non-crystalline In–Ga–Zn oxide with [In]:[Ga]:[Zn] = 3:1:1, O atom (neighbours Ga at 1.80 Å (which has 4 O), In at 2.06 Å (4 O), Zn at 2.06 Å (5 O); 3.22 Å from the defect) at an O vacancy (charge 0; the missing O was bonded to 3 In and 1 Ga; nearest metals Ga at 1.6 Å, In at 1.8 Å, In at 2.4 Å, In at 2.7 Å and In at 3.4 Å), broadened by 1 eV, energy scale aligned to the experimental peak of ZnO
functional: r²SCAN with a full core hole
remark: not checked against measurements; a learned potential made the glass
oxygen K-edge photoabsorption cross section at peak 1 of 3: 0.98 Mb
O K-edge XANES peak height (absolute cross section, 2nd of 3 peaks): 0.62 Mb
peak absorption cross section σ_peak at the oxygen K edge (3rd peak out of 3): 0.52 Mb

pristine α-Al₂O₃(0001), ordered monolayer of the alcohol C18H38O (R-OH → RO* + H*, R = octadecyl, H* on a surface anion), molecules packed at 5.11 per nm², 1 to a cell
functional: r²SCAN+rVV10 on rev-vdW-DF2 geometries
remark: not checked against measurements
reaction energy per molecule relative to the uncoated surface and gas-phase molecules (negative = favorable): -3.07 eV

amorphous indium gallium oxide with an atomic In:Ga ratio of 1:2, O atom (bonded to 2 In and 1 Ga; 3.78 Å from the defect) at an O vacancy holding one H (charge +1; as H on metal; the missing O was bonded to 2 In and 1 Ga; nearest metals Ga at 1.9 Å, In at 2.2 Å, In at 2.4 Å, Ga at 3.0 Å and Ga at 3.4 Å)
functional: LAK on r²SCAN geometries
remark: such values missed their lab check; a learned potential made the glass
NQCC C_Q for ¹⁷O: 4.00 MHz

bare Ru(0001), reaction [C6H6N]* + AlMe3 → Me* + [C6H6N]AlMe2* (AlMe3 = trimethylaluminium) at a full inhibitor layer of aniline (bound by aniline → C6H6N* + ½ H2; 1.9 per nm²), 1.57 nm² cell
functional: r²SCAN+rVV10
remark: not checked against measurements; a higher saddle may lie on the way; from a constrained structure, not a true saddle
saddle-point energy relative to the isolated reactants: -1.17 eV
activation energy Ea referenced to the adsorbed state: 0.40 eV

low-density non-crystalline InGaZnO₄ (mass density 4.75 g/cm³), In atom (neighbours O at 2.05, 2.10, 2.13, 2.13 and 2.25 Å; nearest metal Ga at 2.86 Å; 2.65 Å from the defect) at interstitial H (charge +1; as a hydroxyl; nearest metals In at 2.5 Å, In at 2.6 Å, In at 2.7 Å, Zn at 2.9 Å and Ga at 3.2 Å)
functional: LAK ΔSCF on r²SCAN geometries
remark: not checked against measurements; a learned potential made the glass; without the cell's charged background, about 0.2 eV higher per unit of positive charge
In 3d XPS binding energy shift vs. the mean over In atoms in the defect-free film: 0.75 eV

non-crystalline In–Ga–Zn oxide with [In]:[Ga]:[Zn] = 2:1:1, Ga atom (with a share of the trapped electrons; neighbours O at 1.89, 1.93, 2.01 and 2.31 Å; nearest metal Zn at 2.73 Å; 1.78 Å from the defect) at an O vacancy (charge 0; the missing O was bonded to 1 In, 1 Ga and 2 Zn; nearest metals In at 1.5 Å, Ga at 1.8 Å, Zn at 1.8 Å, Zn at 2.8 Å and Ga at 3.7 Å)
functional: r²SCAN ΔSCF
remark: not checked against measurements; a learned potential made the glass
Ga 2p XPS binding energy shift vs. the mean over Ga atoms in the defect-free film: -0.05 eV

CH₃CHC(O)CHCHCHCH on Ni(111)
functional: rev-vdW-DF2
remark: close to its periodic image, so may depend on the cell's size
minimum bond length from adsorbed-species carbon to surface nickel: 1.91 Å
minimum bond length from adsorbed-species oxygen to surface nickel: 1.93 Å
longest C-C bond length in the adsorbate: 1.50 Å
adsorbate C–O bond length: 1.32 Å

the aqueous cleavage of the Si-Si bond of SiH2(OH)-SiH2OH (a cluster model of silicon) by HF2⁻, 3 further explicit waters, etchant at 1 mol/L, an alternative to the lowest path found, associative path
functional: DLPNO-CCSD(T)/CBS//B3LYP-D4 plus ωB97M-V/SMD solvation
remark: this method missed its lab check
ΔG‡(25 °C, largest rise from reactants or any earlier minimum): 80.7 kJ/mol

reaction AlH2(acac)* → AlH2* + acac* on Al-terminated θ-CuAl2(001), acac: acetylacetonate
functional: RPBE//rev-vdW-DF2
remark: this method puts whole depositions too far uphill; the surface itself rearranges
ΔE_rxn (species adsorbed separately): 0.10 eV

Σ7 (321)[-111] symmetric tilt grain boundary in fcc Au
functional: DFT (r2SCAN)
nearest-neighbour Au–Au spacing (minimum): 2.72 Å

the gas-phase dissociation Ir(PF3)3⁺ → Ir(PF3)2 + PF3⁺
functional: ωB97M-V//ωB97X-D3(BJ)
remark: not checked against measurements
dissociation energy D_0: 5.85 eV

single K atom on freestanding pristine monolayer 1T-ZrS₂
functional: r²SCAN+rVV10
remark: this method missed its lab check; may not be converged
transition-state energy for penetration relative to the free atom: 3.32 eV
transition-state energy for passing through the sheet, relative to bulk K: 4.24 eV